DFT results

cubic NbC [Fm3̄m], Bi impurity, rich limits set by the pure elements or spontaneous vacancies, ignoring other compounds / DFT-r2SCAN (remark: this method missed its lab check; this route is in doubt) / activation energy for Nb-vacancy-mediated diffusion at equilibrium under Nb-rich conditions, referenced to the most stable site: 6.59 eV / equilibrium E_a for C-vacancy-assisted diffusion from the ground-state site, Nb-rich: 6.04 eV / equilibrium E_a for Nb-vacancy-assisted diffusion from the ground-state site, C-rich: 6.53 eV / activation energy for C-vacancy-mediated diffusion at equilibrium under C-rich conditions, referenced to the most stable site: 6.23 eV